Calculated properties

Task: estimate the r2SCAN meta-GGA result for the nitrogen-on-oxygen substitutional defect in amorphous indium-gallium-zinc oxide (In:Ga:Zn molar ratio of 2:2:1) (charge +1, as N bonded to an O, with O bonded to Ga at 1.85 Å, In at 2.30 Å, and N bonded to In at 2.13 Å, In at 2.14 Å, In at 2.18 Å) (remark: a learned potential made the glass).
Answer: O–N bond length 1.540 Å, highest harmonic vibrational frequency of the defect atoms (host fixed) 798 cm⁻¹, net charge on that O (Bader partitioning) -0.88 e and net charge on that N (Bader partitioning) -0.91 e

Task: estimate the r2SCAN meta-GGA result for N on O's site in amorphous In-Ga-Zn oxide (In:Ga:Zn = 2:1:3) (charge +1, as N bonded to an O, with O bonded to Zn at 2.05 Å, In at 2.11 Å, In at 2.58 Å, and N bonded to Zn at 1.98 Å, In at 2.09 Å, In at 2.27 Å) (remark: a learned potential made the glass).
Answer: O–N bond length 1.575 Å, highest harmonic vibrational frequency of the defect atoms (host fixed) 684 cm⁻¹, net charge on that O (Bader partitioning) -0.92 e and net charge on that N (Bader partitioning) -0.88 e

Task: estimate the r2SCAN meta-GGA result for N_O in amorphous In-Ga oxide (In:Ga = 1:1) (charge +1, as N bonded to an O, with O bonded to Ga at 1.99 Å, and N bonded to Ga at 1.91 Å, Ga at 1.92 Å, In at 2.28 Å) (remark: a learned potential made the glass).
Answer: O–N bond length 1.481 Å, highest harmonic vibrational frequency of the defect atoms (host fixed) 837 cm⁻¹, net charge on that O (Bader partitioning) -0.84 e and net charge on that N (Bader partitioning) -0.94 e

Task: estimate the r2SCAN meta-GGA result for N_O in amorphous In-Zn oxide (In:Zn = 2:1) (charge +1, as N bonded to an O, with O bonded to In at 2.08 Å, In at 2.11 Å, and N bonded to Zn at 2.01 Å, Zn at 2.07 Å, In at 2.16 Å) (remark: a learned potential made the glass).
Answer: O–N bond length 1.517 Å, highest harmonic vibrational frequency of the defect atoms (host fixed) 767 cm⁻¹, net charge on that O (Bader partitioning) -0.91 e and net charge on that N (Bader partitioning) -0.84 e

Q: What does r2SCAN meta-GGA give for N on O's site in amorphous In-Ga-Zn oxide (In:Ga:Zn = 4:1:1) (charge +1, as N bonded to an O, with O bonded to Ga at 1.91 Å, In at 2.10 Å, In at 2.46 Å, and N bonded to In at 2.10 Å, In at 2.13 Å) (remark: a learned potential made the glass)?
A: The O–N bond length is 1.548 Å, the highest harmonic vibrational frequency of the defect atoms (host fixed) is 762 cm⁻¹, the net charge on that O (Bader partitioning) is -0.94 e and the net charge on that N (Bader partitioning) is -0.87 e.

Q: What does r2SCAN meta-GGA give for the nitrogen-on-oxygen substitutional defect in amorphous indium-gallium-zinc oxide (In:Ga:Zn molar ratio of 1:4:1) (charge +1, as N bonded to an O, with O bonded to Ga at 1.89 Å, Ga at 2.31 Å, and N bonded to Ga at 1.91 Å, Ga at 1.92 Å, Zn at 1.99 Å) (remark: a learned potential made the glass)?
A: The O–N bond length is 1.499 Å, the highest harmonic vibrational frequency of the defect atoms (host fixed) is 847 cm⁻¹, the net charge on that O (Bader partitioning) is -0.88 e and the net charge on that N (Bader partitioning) is -0.93 e.

Task: estimate the r2SCAN meta-GGA result for N_O in amorphous In-Zn oxide (In:Zn = 1:3) (charge +1, as N bonded to an O, with O bonded to Zn at 1.90 Å, Zn at 2.09 Å, and N bonded to Zn at 1.99 Å, In at 2.17 Å, In at 2.24 Å) (remark: a learned potential made the glass; the holes would rather be in the valence band).
Answer: O–N bond length 1.533 Å, highest harmonic vibrational frequency of the defect atoms (host fixed) 764 cm⁻¹, net charge on that O (Bader partitioning) -0.89 e and net charge on that N (Bader partitioning) -0.88 e

Task: estimate the r2SCAN meta-GGA result for N on O's site in amorphous Ga-Zn oxide (Ga:Zn = 5:1) (charge +1, as N bonded to an O, with O bonded to Ga at 2.00 Å, Ga at 2.01 Å, Zn at 2.41 Å, and N bonded to Ga at 1.92 Å, Ga at 1.94 Å, Ga at 2.03 Å) (remark: a learned potential made the glass).
Answer: O–N bond length 1.495 Å, highest harmonic vibrational frequency of the defect atoms (host fixed) 826 cm⁻¹, net charge on that O (Bader partitioning) -0.91 e and net charge on that N (Bader partitioning) -0.88 e

Q: What does r2SCAN meta-GGA give for N_O in amorphous In-Zn oxide (In:Zn = 1:2) (charge +1, as N bonded to an O, with O bonded to Zn at 1.93 Å, In at 2.24 Å, In at 2.36 Å, and N bonded to Zn at 1.92 Å, Zn at 2.05 Å, In at 2.13 Å) (remark: a learned potential made the glass)?
A: The O–N bond length is 1.529 Å, the highest harmonic vibrational frequency of the defect atoms (host fixed) is 759 cm⁻¹, the net charge on that O (Bader partitioning) is -0.92 e and the net charge on that N (Bader partitioning) is -0.87 e.

Q: What does r2SCAN meta-GGA give for low-density amorphous InGaZnO₄ (5.24 g/cm³) with one O atom replaced by N (charge +1, as N bonded to an O, with O bonded to Zn at 2.00 Å, In at 2.14 Å, In at 2.45 Å, and N bonded to Zn at 1.96 Å, In at 2.15 Å, In at 2.16 Å) (remark: a learned potential made the glass)?
A: The O–N bond length is 1.532 Å, the highest harmonic vibrational frequency of the defect atoms (host fixed) is 753 cm⁻¹, the net charge on that O (Bader partitioning) is -0.93 e and the net charge on that N (Bader partitioning) is -0.81 e.

Task: estimate the r2SCAN meta-GGA result for N on O's site in amorphous In-Ga-Zn oxide (In:Ga:Zn = 2:1:2) (charge +1, as N bonded to an O, with O bonded to Zn at 1.93 Å, Ga at 2.04 Å, and N bonded to Ga at 1.89 Å, Zn at 1.92 Å, Zn at 1.94 Å) (remark: a learned potential made the glass).
Answer: O–N bond length 1.574 Å, highest harmonic vibrational frequency of the defect atoms (host fixed) 766 cm⁻¹, net charge on that O (Bader partitioning) -0.91 e and net charge on that N (Bader partitioning) -0.96 e

Q: What does r2SCAN meta-GGA give for N_O in amorphous Ga-Zn oxide (Ga:Zn = 2:1) (charge +1, as N bonded to an O, with O bonded to Ga at 1.86 Å, Zn at 2.09 Å, and N bonded to Ga at 1.91 Å, Ga at 1.99 Å, Ga at 2.07 Å) (remark: a learned potential made the glass)?
A: The O–N bond length is 1.515 Å, the highest harmonic vibrational frequency of the defect atoms (host fixed) is 839 cm⁻¹, the net charge on that O (Bader partitioning) is -0.90 e and the net charge on that N (Bader partitioning) is -0.95 e.

Q: What does r2SCAN meta-GGA give for N_O in a-In₂O₃ (charge +1, as N bonded to an O, with O bonded to In at 2.18 Å, In at 2.23 Å, In at 2.59 Å, and N bonded to In at 2.08 Å, In at 2.13 Å, In at 2.33 Å) (remark: a learned potential made the glass)?
A: The O–N bond length is 1.525 Å, the highest harmonic vibrational frequency of the defect atoms (host fixed) is 755 cm⁻¹, the net charge on that O (Bader partitioning) is -0.86 e and the net charge on that N (Bader partitioning) is -0.91 e.

Task: estimate the r2SCAN meta-GGA result for N_O in amorphous In-Zn oxide (In:Zn = 5:1) (charge +1, as N bonded to an O, with O bonded to In at 2.21 Å, In at 2.25 Å, and N bonded to Zn at 1.96 Å, In at 2.21 Å, In at 2.27 Å) (remark: a learned potential made the glass).
Answer: O–N bond length 1.531 Å, highest harmonic vibrational frequency of the defect atoms (host fixed) 750 cm⁻¹, net charge on that O (Bader partitioning) -0.91 e and net charge on that N (Bader partitioning) -0.89 e

Q: What does r2SCAN meta-GGA give for N_O in amorphous In-Ga oxide (In:Ga = 2:1) (charge +1, as N bonded to an O, with O bonded to Ga at 1.81 Å, and N bonded to Ga at 1.95 Å, In at 2.20 Å, In at 2.22 Å) (remark: a learned potential made the glass)?
A: The O–N bond length is 1.484 Å, the highest harmonic vibrational frequency of the defect atoms (host fixed) is 877 cm⁻¹, the net charge on that O (Bader partitioning) is -0.86 e and the net charge on that N (Bader partitioning) is -0.90 e.

Q: What does r2SCAN meta-GGA give for N on O's site in amorphous In-Ga oxide (In:Ga = 1:2) (charge +1, as N bonded to an O, with O bonded to Ga at 1.91 Å, In at 2.43 Å, and N bonded to Ga at 1.92 Å, Ga at 1.93 Å, In at 2.32 Å) (remark: a learned potential made the glass)?
A: The O–N bond length is 1.504 Å, the highest harmonic vibrational frequency of the defect atoms (host fixed) is 818 cm⁻¹, the net charge on that O (Bader partitioning) is -0.87 e and the net charge on that N (Bader partitioning) is -0.90 e.